formula  symmetry  functional  remark  E_f [eV/atom]
Ti4AlC2As  P-6m2  DFT-PBEsol  -  -0.87
wurtzite-derived beryllium silicon nitride  -  DFT-HSE06  -  -1.31
MgSi  Pnma  BLYP  doubtful: it includes the strain energy of another functional's geometry  0.00
Rb2LiSbCl6  Fm-3m  DFT-r2SCAN  -  -1.74
LaAuGa6  P4/mmm  r2SCAN+rVV10  doubtful: it includes the strain energy of another functional's geometry  -0.48
BaSr7Pb16  Pm  DFT-PBEsol  -  -0.43
Ga5AlN6  P3m1  r2SCAN+SOC  -  -0.80
ScIn2Al  I-4m2  DFT (LDA)  -  -0.34
SrNb2Si2C  P4/mmm  DFT-PBEsol  -  -0.46
Zn4SeTe3  P-4m2  DFT (LDA)  -  -0.47
ZrRhSi  Pnma  PET-OMAD-S (machine-learned potential)  -  -1.17
Zr3Co4Ge4  Immm  PET-OMat-S (machine-learned potential)  -  -0.65
Ta2WMoN4  P3m1  PET-OMAD-S (machine-learned potential)  -  -0.85
TaNb2N3  Cm  BEEF-vdW  -  -1.09
BaZnBO3F  P-6  DFT (LDA)  -  -3.05
WMnRuAl  F-43m  DFT (LDA)  -  -0.30
MgSc2Se4  R-3m  PET-OMat-S+D3(BJ) (machine-learned potential)  -  -1.33
Cs2TlIrCl6  Fm-3m  MACE-MPA-0 (machine-learned potential)  -  -1.35
Ge3Si2C  P3m1  SG4  -  0.34
VTi2SiC4  P3m1  OFR2  -  -0.19
In2HfBr2I4  C2/m  PET-OMat-S (machine-learned potential)  -  -1.00
Sr2Ca2Pb2P2BiSb  Cm  DFT-r2SCAN  -  -0.81
NbNiAl2  Pmmn  DFT-HSE06  doubtful: it includes the strain energy of another functional's geometry  -0.40
Zn2Be3Te5  I-4m2  DFT-PBEsol  -  -0.35
Rh4Ni  I4/m  MACE-MPA-0 (machine-learned potential)  -  0.01
LiPr2Se3H  Immm  DFT-PBEsol  -  -1.41
Zn2SbTe  P-6m2  DFT-HSE06  -  -0.03
Ni2AuIn  P4/mmm  DFT-r2SCAN  -  -0.09
Sr4Ag  Pm-3m  vdW-DF2  -  -0.18
MnFeAuC  P2/m  DFT-PBEsol  -  -0.01
K2SrIn  P4/mmm  r2SCAN+SOC  -  0.10
NbV2N  C2/m  DFT-r2SCAN  -  -0.83